[r²SCAN molecular dynamics] pristine Al(110) after an uptake of 6.7 O atoms nm⁻², recoil ejection of O from the surface, kick along the outward normal to the O atom, which has 2 O-Al bonds to the surface and is outermost, 0.90 nm² cell at 0 K, one trajectory after a recoil of 10.56 eV: normal kinetic energy of the O atom at 4.95 fs = 8.25 eV, normal kinetic energy of the O atom at 10.99 fs = 4.72 eV, normal kinetic energy of the O atom at 19.34 fs = 2.28 eV, normal kinetic energy of the O atom at 28.22 fs = 1.78 eV, normal kinetic energy of the O atom at 40.5 fs = 1.34 eV, normal kinetic energy of the O atom at 54.28 fs = 1.14 eV
[r²SCAN molecular dynamics] F-bearing amorphous HfO₂, rearranged, recoil ejection of O from the surface, kick along the outward normal to the O atom, which has 2 O-Hf bonds to the surface and lies 2.49 Å below the highest atom, 1.19 nm² cell at 0 K, one trajectory after a recoil of 13.32 eV (remark: a learned potential made the glass): normal kinetic energy of the O atom at 45.45 fs = 2.11 eV, normal kinetic energy of the O atom at 56.44 fs = 1.85 eV